We ran PET-MAD-S 1.6 (machine-learned potential) on rhombohedral ordered Mg0.5Hg0.25Zn0.25S (R3m) and found that its ΔHf is -1.13 eV per atom.